{"formula": "CoCuH6K2", "sg": "P-3m1", "xc": "GGA-PBEsol", "wavenumber of the lowest-lying optical phonon at the Brillouin zone centre (negative if imaginary) [cm-1]": 78.86}
{"formula": "Co2NiCu", "sg": "I-4m2", "xc": "MACE-MPA-0 (machine-learned potential)", "wavenumber of the lowest-lying optical phonon at the Brillouin zone centre (negative if imaginary) [cm-1]": 170.4}
{"formula": "Co2Ge2La2N", "sg": "C2/m", "xc": "GGA-PBEsol", "wavenumber of the lowest-lying optical phonon at the Brillouin zone centre (negative if imaginary) [cm-1]": 101.3}
{"formula": "Mg5Zr4", "sg": "I4/mmm", "xc": "EAM (force field)", "wavenumber of the lowest-lying optical phonon at the Brillouin zone centre (negative if imaginary) [cm-1]": 108.1}
{"formula": "As2Cs2Ga2O", "sg": "C2/m", "xc": "GGA-PBEsol", "wavenumber of the lowest-lying optical phonon at the Brillouin zone centre (negative if imaginary) [cm-1]": 50.35}
{"formula": "LaFe", "sg": "R-3m", "xc": "r²SCAN", "remark": "doubtful: it relaxed to a cell whose proportions differ from the given one's by over 8%", "wavenumber of the lowest-lying optical phonon at the Brillouin zone centre (negative if imaginary) [cm-1]": 64.66}
{"formula": "BiSb3Te6", "sg": "Imm2", "xc": "GGA-PBEsol", "wavenumber of the lowest-lying optical phonon at the Brillouin zone centre (negative if imaginary) [cm-1]": 17.92}
{"formula": "Sc2PdAg", "sg": "P4/mmm", "xc": "PET-MAD-S 1.6 (machine-learned potential)", "wavenumber of the lowest-lying optical phonon at the Brillouin zone centre (negative if imaginary) [cm-1]": 94.17}